Simulation summary

PET-OMAD-S (machine-learned potential) run on ordered In0.25Ga0.25Al0.5Sb (No. 25), at a pressure of 1 GPa finished: lowest zone-center optical phonon frequency (negative if imaginary) = 41.24 cm⁻¹
GGA-PBEsol run on α-Ti (P63/mmc) finished: lowest zone-center optical phonon frequency (negative if imaginary) = 128.7 cm⁻¹
PET-OMAD-S (machine-learned potential) run on Sc2La (Fd-3m) finished: lowest zone-center optical phonon frequency (negative if imaginary) = -134.8 cm⁻¹
PET-MAD-S 1.6 (machine-learned potential) run on La2PdCuSb4 (P-4m2) finished: lowest zone-center optical phonon frequency (negative if imaginary) = 28.79 cm⁻¹
PET-OMAD-S (machine-learned potential) run on ordered Cu3Al0.5Ga0.5 (No. 25) finished: lowest zone-center optical phonon frequency (negative if imaginary) = 107.8 cm⁻¹
PET-OMat-S (machine-learned potential) run on W2SnHfN4O4 (No. 8) finished: lowest zone-center optical phonon frequency (negative if imaginary) = 55.46 cm⁻¹
GGA-PBEsol run on Pb2SbBr (P3m1), on the lattice of Pb2SbI finished: lowest zone-center optical phonon frequency (negative if imaginary) = 43.51 cm⁻¹
CHGNet 0.3.0 (machine-learned potential) run on TaTiLaNaO6 (No. 216) finished: lowest zone-center optical phonon frequency (negative if imaginary) = -175.0 cm⁻¹
MACE-MPA-0 (machine-learned potential) run on Sn2CSiO8 (No. 65) finished: lowest zone-center optical phonon frequency (negative if imaginary) = -93.68 cm⁻¹
r²SCAN run on L1₂-ordered AgPt3 finished: lowest zone-center optical phonon frequency (negative if imaginary) = 120.9 cm⁻¹
GGA-PBEsol run on ordered In0.5Ga0.5As0.5Sb0.5 (No. 25), +1.5% isotropic strain within the (001) plane (remark: doubtful: the k-mesh, or the interpolation on it, may be too coarse) finished: lowest zone-center optical phonon frequency (negative if imaginary) = 48.19 cm⁻¹
DFT-LDA run on ordered Al0.5Ga0.5 (No. 123) finished: lowest zone-center optical phonon frequency (negative if imaginary) = 108.6 cm⁻¹
PET-OMAD-S (machine-learned potential) run on AlGa2YN4 (No. 6) finished: lowest zone-center optical phonon frequency (negative if imaginary) = 70.82 cm⁻¹
MACE-MPA-0+D3(BJ) (machine-learned potential) run on TiSnPb2O6 (No. 123) finished: lowest zone-center optical phonon frequency (negative if imaginary) = -145.6 cm⁻¹
GGA-PBE run on rhenium trioxide (No. 182) finished: lowest zone-center optical phonon frequency (negative if imaginary) = 205.6 cm⁻¹
MACE-MPA-0+D3(BJ) (machine-learned potential) run on Al4P3As (Amm2) finished: lowest zone-center optical phonon frequency (negative if imaginary) = 86.83 cm⁻¹
CHGNet 0.3.0 (machine-learned potential) run on Sb2Se2Te, two-dimensional structure finished: lowest zone-center optical phonon frequency (negative if imaginary) = -47.59 cm⁻¹
GGA-PBEsol run on strontium hafnate (No. 221), with the lattice vectors of SrTiO3 (remark: doubtful) finished: lowest zone-center optical phonon frequency (negative if imaginary) = -121.5 cm⁻¹
PET-OMAD-S (machine-learned potential) run on SeSnO4 (No. 65) finished: lowest zone-center optical phonon frequency (negative if imaginary) = -261.3 cm⁻¹
r²SCAN run on Ag3SBr (R3) finished: lowest zone-center optical phonon frequency (negative if imaginary) = 42.14 cm⁻¹
PET-OMat-S (machine-learned potential) run on FeCoNi2 (Pmm2) finished: lowest zone-center optical phonon frequency (negative if imaginary) = 150.9 cm⁻¹
MACE-MPA-0+D3(BJ) (machine-learned potential) run on BAl2As2Sb (Cm) finished: lowest zone-center optical phonon frequency (negative if imaginary) = 78.01 cm⁻¹
EAM (force field) run on Pb3CuZr5 (No. 193), at a pressure of 0.5 GPa (remark: doubtful: it relaxed to a cell whose proportions differ from the given one's by over 8%) finished: lowest zone-center optical phonon frequency (negative if imaginary) = -51.98 cm⁻¹
MACE-MPA-0 (machine-learned potential) run on Sn2SrAs2 (No. 166), -1.6% isotropic strain within the (0001) plane finished: lowest zone-center optical phonon frequency (negative if imaginary) = 57.35 cm⁻¹
GGA-PBEsol run on rutile titanium dioxide, +1.5% isotropic strain within the (001) plane (remark: doubtful) finished: lowest zone-center optical phonon frequency (negative if imaginary) = -58.12 cm⁻¹
DFT-LDA run on KGaF4 (I-4m2) finished: lowest zone-center optical phonon frequency (negative if imaginary) = -36.45 cm⁻¹
PET-OMat-S (machine-learned potential) run on Co2PBi (No. 187) finished: lowest zone-center optical phonon frequency (negative if imaginary) = 80.39 cm⁻¹
GGA-PBE run on ordered Mg0.875Zn0.125O (No. 10) finished: lowest zone-center optical phonon frequency (negative if imaginary) = 126.9 cm⁻¹, mean high-frequency relative permittivity = 3.380, zero-frequency electronic refractive index (directional average) = 1.838
r²SCAN run on thortveitite-type magnesium pyroarsenate (No. 12), +3% isotropic strain within the (010) plane finished: lowest zone-center optical phonon frequency (negative if imaginary) = -68.15 cm⁻¹
MACE-MPA-0 (machine-learned potential) run on ordered Cd0.5Zn0.5Se0.5Te0.5 (No. 160), -1.2% isotropic strain within the (10-10) plane finished: lowest zone-center optical phonon frequency (negative if imaginary) = 33.29 cm⁻¹
GGA-PBEsol run on ZnCdMg4O6 (No. 164) finished: lowest zone-center optical phonon frequency (negative if imaginary) = 73.11 cm⁻¹
PET-MAD-S 1.6 (machine-learned potential) run on Pt2ThSi2 (No. 139), -3.6% isotropic strain within the (100) plane finished: lowest zone-center optical phonon frequency (negative if imaginary) = 60.96 cm⁻¹